First-principles data

Q: What does DFT (r2SCAN) give for an interstitial Sc atom in OSG (SiCOH) with two methyl groups per three Si atoms (q = +1, mean over supercells) (remark: the glass is a bond-switching model)?
A: The Bader charge of scandium (Sc) at the beginning of the diffusion hop is 2.08 e, the total magnetic moment in the initial state of migration is 0.0 Bohr magnetons, the shortest interatomic distance to Sc in the initial state of migration is 1.86 Å and the host strain energy at the start of the migration path is 9.42 eV.